{"compound": "amorphous SiO2", "system": "reaction Si-O + H2S → Si-SH + H-O of one molecule with one Si-O bond, mean over 3 typical bonds", "method": "r2SCAN+rVV10", "remark": "barely checked against measurements; a learned potential made the glass; probably about 0.2 eV too low, to judge by coupled cluster on molecules", "relative TS energy ΔETS (w.r.t. the gas-phase reactant and guest-free glass) [eV]": 1.99, "transition-state energy above the molecule's lowest state beside the bond [eV]": 2.09}
{"compound": "bare (0001) face of ruthenium", "system": "reaction [C4H9S]* + Hf(MeCp)2Me(OMe) → Me* + [C4H9S]Hf(MeCp)2(OMe) (Hf(MeCp)2Me(OMe) = methoxo(methyl)bis(methylcyclopentadienyl)hafnium) at a full inhibitor layer of butanethiol (bound by BuSH → C4H9S* + ½ H2; 5.7 per nm²), supercell area of 1.57 nm²", "method": "optB88-vdW//r2SCAN+rVV10", "remark": "not checked against measurements; an inhibitor lifts off the surface, over an unknown barrier; from a constrained structure, not a true saddle", "TS energy relative to separated reactants [eV]": 6.03, "reaction barrier from the adsorbed state [eV]": 6.86}